Computed values

Calculations on GeBi₂Te₄ [R3̄m] (under biaxial strain of +2% in the (101̄0) plane) with r2SCAN+rVV10 yield a hole effective mass mh* harmonically averaged over directions of 0.304 mₑ, an energy difference ΔE with respect to the unstrained lattice of 4.584 meV/atom and a ⟨σ∥⟩ (tension positive) of 1.077 GPa.
With rev-vdW-DF2, we obtain for LaFCl2 [R3m] (+1.5% uniaxial strain along [1-100]) a hole effective mass mh* harmonically averaged over directions of 1.113 mₑ, an energy difference ΔE with respect to the unstrained lattice of 1.273 meV/atom and a σ (uniaxial, tension positive) of 1.126 GPa.
With r²SCAN, we obtain for In₃Ga₄P₆As [R3m] (under biaxial strain of +3% in the (0001) plane) a hole effective mass mh* harmonically averaged over directions of 0.385 mₑ, an energy difference ΔE with respect to the unstrained lattice of 20.87 meV/atom and a ⟨σ∥⟩ (tension positive) of 4.545 GPa.
With SCAN, we obtain for In₂Al₅P₃As₄ [R3m] (at p = 1 GPa) a hole effective mass mh* harmonically averaged over directions of 0.275 mₑ.
Calculations on YBiO₂Te [P2₁/m] with optPBE-vdW yield a hole effective mass mh* harmonically averaged over directions of 0.401 mₑ.
Calculations on C₄H₆N₄O₃S₂ [P1̄] ((100) plane strained biaxially by -1.5%, remaining dimensions unchanged) with r2SCAN+D3(BJ) (remark: doubtful) yield a hole effective mass mh* harmonically averaged over directions of 5.509 mₑ.
With vdW-DF, we obtain for CS₂ (carbon bisulfide) [P4₂/mnm] (under biaxial strain of +0.75% in the (001) plane) (remark: doubtful) a hole effective mass mh* harmonically averaged over directions of 1.025 mₑ.
With GGA-PBEsol, we obtain for Ag₃AuCd₂O₈ [P1̄] (under biaxial strain of -3.6% in the (010) plane) (remark: doubtful) a hole effective mass mh* harmonically averaged over directions of 2.529 mₑ.
Calculations on ordered Ga₀.₆₂₅Al₀.₃₇₅Se₀.₈₇₅S₀.₁₂₅ [P3m1] (shear strain of +4.5% between the [112̄0] and [0001] directions) with rev-vdW-DF2 yield a hole effective mass mh* harmonically averaged over directions of 0.342 mₑ, an energy difference ΔE with respect to the unstrained lattice of 1.270 meV/atom and a shear stress of 0.320 GPa.
With PBEsol+D3(BJ), we obtain for HgPbZnCdS4 [Cm] (remark: doubtful) a hole effective mass mh* harmonically averaged over directions of 1.364 mₑ.
With r²SCAN, we obtain for Cd₃SSe₂ [P3m1] a hole effective mass mh* harmonically averaged over directions of 0.302 mₑ.
Calculations on InGa3S4 [R3m] (at 2 GPa) with rev-vdW-DF2 yield a hole effective mass mh* harmonically averaged over directions of 0.298 mₑ.
Calculations on Mg₃Hg₃S₄Se₂ [P3m1] with GGA-PBEsol (remark: doubtful: the gap is so narrow that the bands may be inverted) yield a hole effective mass mh* harmonically averaged over directions of 0.238 mₑ.
Calculations on C₁₆H₄F₁₀N₄ [P1̄] (at p = 4 GPa) with r2SCAN+D3(BJ) yield a hole effective mass mh* harmonically averaged over directions of 2.059 mₑ.
With r²SCAN, we obtain for Mg₂NiO₄ [Cmmm] (keeping the Mg₂PdO₄ lattice) (remark: doubtful) a hole effective mass mh* harmonically averaged over directions of 4.643 mₑ.
Calculations on ordered HfSn₀.₅Ge₀.₅O₄ [I4̄m2] with r²SCAN yield a hole effective mass mh* harmonically averaged over directions of 1.557 mₑ.
With r2SCAN+rVV10, we obtain for Sr₂TeCl₂ [R3̄m] a hole effective mass mh* harmonically averaged over directions of 0.717 mₑ.
With r²SCAN, we obtain for Rb₂Al₂BiAsH₂ [Pm] (remark: doubtful) a hole effective mass mh* harmonically averaged over directions of 0.327 mₑ.
With DFT-LDA, we obtain for CFN [Imm2] (at p = 3 GPa) a hole effective mass mh* harmonically averaged over directions of 2.162 mₑ.
With GGA-PBEsol, we obtain for Cs2CaSnO4 [P1] (remark: doubtful) a hole effective mass mh* harmonically averaged over directions of 5.327 mₑ.
With GLLB-SC, we obtain for ordered Rb₁.₅K₀.₅CuSb [Pm] (remark: doubtful) a hole effective mass mh* harmonically averaged over directions of 2.455 mₑ.
With r²SCAN, we obtain for K2TeI2Br2 [Pmmn] (remark: doubtful) a hole effective mass mh* harmonically averaged over directions of 3.326 mₑ.
With r²SCAN, we obtain for AlGaS₂Te [Pmm2] (shear strain of +1.5% between the [100] and [001] directions) a hole effective mass mh* harmonically averaged over directions of 1.937 mₑ, an energy difference ΔE with respect to the unstrained lattice of 0.431 meV/atom and a shear stress of 0.362 GPa.
With PBEsol+D3(BJ), we obtain for CB₄Cl₆O [R3m] (shear strain of +4.5% between the [0001] and [112̄0] directions) (remark: doubtful) a hole effective mass mh* harmonically averaged over directions of 4.146 mₑ.